Simulation summary

gas-phase protolysis Co(tmeda)Cl2 + H2O2 → Co(tmeda)(OOH)Cl + HCl, tmeda: tetramethylethylenediamine by PW6B95-D3(BJ)//ωB97X-D3(BJ) (remark: the same calculation in ωB97M-V missed its lab check on transition metals' reaction enthalpies) -> reaction enthalpy at 298 K 69.9 kJ/mol
the gas-phase ligand exchange Ir(EtCp)(CO)2 + AlCl3 → IrCl(CO)2 + Al(EtCp)Cl2 by PBE0-D3(BJ)//ωB97X-D3(BJ) (remark: not checked against measurements) -> reaction enthalpy at 298 K 139.5 kJ/mol
gas-phase reaction between AlF$_3$ and GeH$_2$ yielding the insertion product Al(GeH$_2$F)F$_2$ by CCSD(T)//ωB97X-D3(BJ) (remark: a species has a lower isomer) -> reaction enthalpy at 298 K -57.4 kJ/mol
gas-phase reaction MoCp2 + cyclo[NHSiH2NHSiH2] → MoH(cyclo[NSiH2NHSiH2])Cp2, second reactant: a molecular model of a silazane ring of two Si; surface modeled: silicon nitride by PW6B95-D3(BJ)//ωB97X-D3(BJ) (remark: not checked against measurements; a structure keeps a stray imaginary mode) -> reaction enthalpy at 298 K -91.7 kJ/mol
gas-phase insertion reaction of SiHCl with WBr₅ giving W(SiHBrCl)Br₄ by ωB97M-V//ωB97X-D3(BJ) (remark: this method missed its lab check on transition metals' reaction enthalpies; strong spin-orbit coupling is left out; the bond is only partly broken in the product) -> reaction enthalpy at 298 K -221.9 kJ/mol, Gibbs energy of reaction at 100 °C and 1 bar -154.8 kJ/mol, Gibbs energy of reaction at 200 °C and 1 bar -136.3 kJ/mol, Gibbs energy of reaction at 300 °C and 1 bar -117.7 kJ/mol, Gibbs energy of reaction at 400 °C and 1 bar -99.3 kJ/mol
protonolysis reaction ScCl₂F(g) + HF(g) → ScClF₂(g) + HCl(g) by PW6B95-D3(BJ)//ωB97X-D3(BJ) (remark: the same calculation in ωB97M-V missed its lab check on transition metals' reaction enthalpies) -> reaction enthalpy at 298 K -17.3 kJ/mol
gas-phase reaction MoOCl$_4$ + CH$_3$SH → MoO(CH$_3$S)Cl$_3$ + HCl by ωB97M-V//ωB97X-D3(BJ) (remark: this method missed its lab check on transition metals' reaction enthalpies) -> reaction enthalpy at 298 K -6.5 kJ/mol, Gibbs energy of reaction at 100 °C and 1 bar -0.4 kJ/mol, Gibbs energy of reaction at 200 °C and 1 bar 1.5 kJ/mol, Gibbs energy of reaction at 300 °C and 1 bar 3.2 kJ/mol, Gibbs energy of reaction at 400 °C and 1 bar 4.9 kJ/mol
the gas-phase protolysis Sn(NH2)Cl3 + NH3 → Sn(NH2)2Cl2 + HCl by PBE0-D3(BJ)//ωB97X-D3(BJ) -> reaction enthalpy at 298 K 70.1 kJ/mol
the gas-phase ligand exchange Ni(CH2CHCH2)Cp + SiF4 → NiCpF + SiF3CH2CHCH2 by PW6B95-D3(BJ)//ωB97X-D3(BJ) (remark: not checked against measurements) -> reaction enthalpy at 298 K 113.8 kJ/mol
gas-phase ligand exchange NbH3Cp2 + Zn(C2H5)2 → NbH2(C2H5)Cp2 + ZnH(C2H5) by PBE0-D3(BJ)//ωB97X-D3(BJ) (remark: not checked against measurements) -> reaction enthalpy at 298 K 50.2 kJ/mol
the gas-phase oxidative addition Ir(Me-amd)(CO) + H2 → IrH2(Me-amd)(CO), Me-amd: N,N'-dimethylacetamidinate by r2SCAN-D4//ωB97X-D3(BJ) (remark: the same calculation in ωB97M-V missed its lab check on transition metals' reaction enthalpies) -> reaction enthalpy at 298 K -186.8 kJ/mol
gas-phase ligand exchange CpMo(CO)2(allyl) + SiH(CH$_3$)$_3$ → CpMo(CO)2H + Si(CH$_2$CHCH$_2$)(CH$_3$)$_3$ by r2SCAN-D4//ωB97X-D3(BJ) (remark: not checked against measurements) -> reaction enthalpy at 298 K 144.8 kJ/mol
gas-phase reaction BClI$_2$ + HI → BI$_3$ + HCl by r2SCAN-D4//ωB97X-D3(BJ) -> reaction enthalpy at 298 K 25.5 kJ/mol
the gas-phase ligand exchange Ti(N(CH3)2)3Cp + Si2H6 → TiH(N(CH3)2)2Cp + CH3N(CH3)SiH2SiH3 by r2SCAN-D4//ωB97X-D3(BJ) (remark: not checked against measurements) -> reaction enthalpy at 298 K 44.0 kJ/mol
gas-phase reaction Ta(OH)F$_4$ + H$_2$O → Ta(OH)$_2$F$_3$ + HF by PW6B95-D3(BJ)//ωB97X-D3(BJ) (remark: the same calculation in ωB97M-V missed its lab check on transition metals' reaction enthalpies) -> reaction enthalpy at 298 K 30.4 kJ/mol
gas-phase reaction between InCl$_3$ and GeH$_2$ yielding the insertion product In(GeH$_2$Cl)Cl$_2$ by PW6B95-D3(BJ)//ωB97X-D3(BJ) -> reaction enthalpy at 298 K -185.3 kJ/mol